When the reaction Rh(EtCp)(chd)* → Rh(cyclo[CH2CHCHCHCHCH])(EtCp)* + H* on Rh(211) precovered with 1.1 (EtCp) per nm² (1.78 nm² cell, chd: 1,3-cyclohexadiene) is calculated with rev-vdW-DF2, the length of the breaking C-H bond in the transition state is 1.51 Å, the magnitude of the imaginary frequency at the transition state in the rigid-slab approximation is 850 cm-1, the Bader charge on the adsorbate in the transition state (net) is -0.38 e and the E_ZPE(TS) − E_ZPE(IS) is -0.17 eV.
When HCHO(ads) → HCO(ads) + H(ads) on HfSi(210) (Si termination, b < c < a setting) is calculated with rev-vdW-DF2, the length of the breaking C-H bond in the transition state is 1.72 Å, the magnitude of the imaginary frequency at the transition state in the rigid-slab approximation is 907 cm-1, the Bader charge on the adsorbate in the transition state (net) is -1.17 e and the E_ZPE(TS) − E_ZPE(IS) is -0.16 eV.
When the dissociation of adsorbed CH3OH to adsorbed CH2OH and H on Ir(111) with 3.1 preadsorbed acetylacetonate ligands per nm² (1.61 nm² cell, acac: acetylacetonate) is calculated with rev-vdW-DF2 (remark: the layer has a lower arrangement that the search missed; the search may have missed a lower arrangement of the layer), the length of the breaking C-H bond in the transition state is 1.45 Å, the magnitude of the imaginary frequency at the transition state in the rigid-slab approximation is 759 cm-1, the Bader charge on the adsorbate in the transition state (net) is 0.10 e and the E_ZPE(TS) − E_ZPE(IS) is -0.11 eV.
When the reaction Zr(N(CH3)2)3(Cp)* → Zr(CH3NCH2)(N(CH3)2)2(Cp)* + H* on Al-terminated D023-ZrAl3(110) is calculated with rev-vdW-DF2, the length of the breaking C-H bond in the transition state is 1.54 Å, the magnitude of the imaginary frequency at the transition state in the rigid-slab approximation is 989 cm-1, the Bader charge on the adsorbate in the transition state (net) is -1.51 e and the E_ZPE(TS) − E_ZPE(IS) is -0.15 eV.
We ran rev-vdW-DF2 on the reaction Co(Me-amd)2* → Co(CH3NC(CH2)NCH3)(Me-amd)* + H* on Si-terminated CoSi2(111) precovered with 2.0 Me-amd per nm² (1.49 nm² cell, Me-amd: N,N'-dimethylacetamidinate) (remark: the layer rearranges into a higher form than its reference, and a lower one may exist) and found that its length of the breaking C-H bond in the transition state is 1.40 Å, its magnitude of the imaginary frequency at the transition state in the rigid-slab approximation is 982 cm-1, its Bader charge on the adsorbate in the transition state (net) is -2.05 e and its E_ZPE(TS) − E_ZPE(IS) is -0.22 eV.
We ran rev-vdW-DF2 on the surface step cyclo-CH2CHCHCH2CHCHCHCH* → cyclo-CCH2CHCHCHCHCH2CH* + H* on θ-CuAl2(101) (Al/Cu termination) and found that its length of the breaking C-H bond in the transition state is 1.67 Å, its magnitude of the imaginary frequency at the transition state in the rigid-slab approximation is 1178 cm-1, its Bader charge on the adsorbate in the transition state (net) is -2.09 e and its E_ZPE(TS) − E_ZPE(IS) is -0.20 eV.
When the reaction Ru(C6H6)(chd)* → Ru(cyclo[CH2CHCHCHCHCH])(C6H6)* + H* on Ru(0001) precovered with 7.5 CO per nm² (1.59 nm² cell, chd: 1,3-cyclohexadiene) is calculated with rev-vdW-DF2, the length of the breaking C-H bond in the transition state is 1.44 Å, the magnitude of the imaginary frequency at the transition state in the rigid-slab approximation is 678 cm-1, the Bader charge on the adsorbate in the transition state (net) is 0.72 e and the E_ZPE(TS) − E_ZPE(IS) is -0.12 eV.
When the dissociation of adsorbed HCOOH to adsorbed COOH and H on Mo(321) with 1.8 preadsorbed acetylacetonate ligands per nm² (1.67 nm² cell, acac: acetylacetonate) is calculated with rev-vdW-DF2 (remark: the layer has a lower arrangement that the search missed), the length of the breaking C-H bond in the transition state is 1.41 Å, the magnitude of the imaginary frequency at the transition state in the rigid-slab approximation is 486 cm-1, the Bader charge on the adsorbate in the transition state (net) is -0.96 e and the E_ZPE(TS) − E_ZPE(IS) is -0.13 eV.